β-Si$_{3}$N$_{4}$, point defect Vac$_{\mathrm{N}}$, N site type: 3 × Si at mean 1.74 Å, spin polarization 1 μB at q = 0 and 0 μB at q = -1, metastable minimum used for q = 0 by hybrid DFT (HSE06) => configuration coordinate displacement ΔQ for the 0/-1 transition 1.61 amu^½ Å, largest shift in atomic position between the relaxed 0 and -1 charge states 0.22 Å
amorphous HfO$_{2}$ with 6.7 OH groups/nm², Hf atom (in C8H25HfN4; bonded to 4 N, and to 2 O of the surface) of reacted Hf(NMe2)4 (turned into C8H25HfN4 (with H from the slab, on Hf and O)), 0.84 nm⁻² coverage by PBEsol ΔSCF on r2SCAN+rVV10 geometries (remark: not checked against measurements; one small patch, and a learned potential made the glass; other products may be lower; less sure for a transition metal in a compound) => Hf 4f7/2 core-level binding energy shift relative to hafnium bonded to 4 nitrogen atoms in gas-phase tetrakis(dimethylamido)hafnium 0.27 eV
Hf$_{0.5}$Zr$_{0.5}$O$_{2}$:Ge (Pca2₁, Ge on 6.25% of cation sites), coherent with the (111) plane of the polar phase at -1% biaxial strain, in its own most stable orientation, one SQS supercell (Hf$_{15}$Zr$_{15}$Ge$_{2}$O$_{64}$) by DFT (LDA) (remark: not checked against measurements) => minimum pseudocubic lattice parameter 4.952 Å, intermediate-length cell edge in the pseudocubic setting 4.981 Å, largest pseudocubic lattice parameter 5.197 Å
dissociation step *CCCCC → *CCC + *C2 on the (111) facet of Rh by rev-vdW-DF2 (remark: not checked against measurements) => ΔE$_{r}$ (each adsorbed species calculated separately) 0.18 eV
CoSi$_{2}$ [Fm$\bar{3}$m], off-center H on Si's site by RPBE (remark: not checked against measurements) => E$_{f}$ − E$_{f}$,min for H sites, Co-rich limit bounded by zero native defect formation energy 0.97 eV, E$_{f}$ − E$_{f}$,min for H sites, Si-rich limit bounded by zero native defect formation energy 1.42 eV, E$_{f}$ − E$_{f}$,min for H sites at mid-range chemical potentials 1.19 eV
amorphous InGaZnO$_{4}$ cooled from the melt at 270 K/ps, O atom (bonded to 1 In, 1 Ga and 1 Zn; 3.53 Å from the defect) at interstitial H (charge -1; as a hydroxyl; nearest metals Zn at 2.4 Å, Zn at 2.4 Å, In at 2.5 Å, Ga at 2.6 Å and In at 2.6 Å) by DFT (r2SCAN) (remark: not checked against measurements; a learned potential made the glass; metals trap two of the electrons, and in HSE06 such forms are almost never as stable as charge +1; without the cell's charged background, about 0.2 eV higher per unit of positive charge; with the core hole its sign may differ) => initial-state O 1s core-level binding energy shift relative to the O average in the defect-free film -0.02 eV, ΔE$_{B}$(O 1s, initial state) with respect to the same site in the defect-free cell 0.13 eV
Ir(111), with a quarter layer of O in fcc hollows (2×2), surface O atom (bonded to 3 Ir, and to Si of the adsorbate; 0.1 Å above the adsorbate-free surface's top heavy atom) beside intact adsorbed SiHCl3, coverage 0.98 per nm² by r2SCAN+rVV10 (remark: partly dissociated, with a bond stretched by over 18%; at best metastable, as a reacted form is lower) => smallest bonded O–Ir distance 2.14 Å, d$_{max}$(O–Ir) 2.15 Å, O–Si bond length to the adsorbate 1.83 Å
β-Ga$_{2}$O$_{3}$ [C2/m], point defect Cr$_{\mathrm{Ga}}$, 6-fold O-coordinated Ga site, mean distance 2.00 Å, total magnetic moment 2 μB for q = +1 and 3 μB for q = 0 by DFT (r2SCAN) (remark: the host also self-traps holes; such barriers missed their lab check, and real ones can be far lower) => E$_{b}$ (Marcus), hole capture, q = 0 0.00 eV
amorphous TiO2, one He atom, at one cell's bottleneck, in a ring of 4 Ti and 4 O atoms, centred 1.87 Å from the nearest atom of the undisturbed glass, closest contact He to O 2.00 Å, at the transition state by r2SCAN+rVV10 (remark: a learned potential made the glass) => Bader topological charge of He -0.04 e, largest single-atom displacement of the glass network 0.19 Å, ΔE$_{strain}$ of the amorphous host 0.21 eV
amorphous SiOCN with 11% H (modelled as Si40O40N18C10H14), one NO molecule, at one cell's bottleneck, centred 1.88 Å from the nearest atom of the undisturbed glass, closest contact N to H 2.02 Å by r2SCAN+rVV10 (remark: the glass is a bond-switching model; the search can miss sites where the gas takes an electron or reacts; the gas only turns or shifts at the saddle) => hop distance over the barrier 0.1 Å, largest net atomic displacement in the glass network on barrier crossing 1.2 Å, migration energy E$_{m}$ for that individual jump from its shallower side, computed with coarser settings 0.02 eV, ΔE‡ for that one hop from the deeper to the shallower site (coarser settings) 0.14 eV
non-crystalline HfO$_{2}$ layer over a non-crystalline Al$_{2}$O$_{3}$ underlayer, Al atom (bonded to 3 O at 1.81 to 1.84 Å and 1 Hf at 2.90 Å; 1.6 Å from the defect's centre; 1.2 Å into the amorphous Al2O3 from the interface) at an O vacancy (charge 0; 0.5 Å into the amorphous Al2O3 from the interface) in a stack by r2SCAN ΔSCF on HSE06 geometries (remark: atoms' shifts narrowly missed their lab check; one small model of the interface; the frozen core made Al's shifts 12% off in test molecules) => Al 2p BE shift vs. the same atom without the defect -1.28 eV
Ru(0001) with a quarter monolayer of atomic oxygen adsorbed at hcp hollows in a (2×2) arrangement, C atom (bonded to 3 H and N; C-N 1.45 Å; one of 3 alike) of intact adsorbed Al(NMe2)3, 0.99 nm⁻² coverage by PBEsol ΔSCF on r2SCAN+rVV10 geometries (remark: its lab check passed, but had no case like this) => binding energy E$_{b}$ of the carbon 1s level with respect to the Fermi energy after calibration to one experimental line 285.28 eV